DFT results

ReTc₂C (P6̄m2, No. 187)
functional: linear response in r2SCAN
electron-phonon coupling λ: 0.43

arsenopyrite (FeAsS)
functional: r2SCAN, of the electrons alone
refractive index: 4.590
birefringence: 0.136